crystal, space group, case, functional, "nearest-neighbour La–O distance, charge state +2 [Å]", "La off-site displacement, q = +2 [Å]", "nearest-neighbour La–O distance, charge state +1 [Å]", "La off-site displacement, q = +1 [Å]", "nearest-neighbour La–O distance, charge state 0 [Å]", "La off-site displacement, q = 0 [Å]"
B-Nb2O5, C2/c, La on Nb's site, DD-RSH-CAM, 2.29, 0.37, 2.25, 0.31, 2.26, 0.39